Simulation summary

According to r2SCAN, La₄Mn₃CuSi₄B₁₂ (space group C222, no. 21) has a bulk modulus K of 124 GPa.

According to r2SCAN+rVV10, As₅F₃ (space group P3̄, no. 147) has a net spin moment of 0.00 μB per atom.

At the r2SCAN+rVV10 level, In₂TeSe (space group Cm, no. 8) shows a formation enthalpy of -0.54 eV per atom.

According to r2SCAN, K₂CoO₃ (space group Cmme, no. 67) has an average volume per atom of 18.1 Å^3/atom.

According to r2SCAN, Ti₂Fe₃IrSi₂ (space group Pn3̄m, no. 224) has an average volume per atom of 12.2 Å^3/atom.

According to r2SCAN, CaY₃Co₄C₄ (space group P4̄2m, no. 111) has a formation enthalpy of -0.26 eV per atom.

At the r2SCAN level, FeCoAs₂ (space group Cm, no. 8) shows a maximum local magnetic moment of 2.63 μB, a saturation magnetisation μ_0M_s of 0.00 T, a spin polarization ratio at the Fermi energy (absolute value) of 0.00 % and an energy advantage of parallel spin alignment over the best alternative arrangement of -7 meV per magnetic atom.

At the r2SCAN level, VMn₂Co₃B₃ (space group Pmma, no. 51) shows an energy relative to competing phases of 39 meV per atom and a density of states at the Fermi energy of 0.38 per eV per atom.